Simulation summary

formula; space group; functional; remark; AlSiTe–AlSiSe mixing energy (R3̄m endmembers as reference) [meV atom⁻¹]
monoclinic ordered AlSiTe₀.₅Se₀.₅; P2/m, No. 10; LDA; doubtful: it includes the strain energy of another functional's geometry; 1.409